Q: What does r²SCAN+rVV10 give for MgAlSiN3 (001) in P2_1 (remark: about 0.5 eV more on a face of like energy)?
A: The χ (semilocal DFT) is 0.10 eV and the semilocal ionization energy is 5.09 eV.

Q: What does r²SCAN+rVV10 give for the (001) surface of LuSeBr in Pmmn?
A: The χ (semilocal DFT) is 3.99 eV and the semilocal ionization energy is 6.55 eV.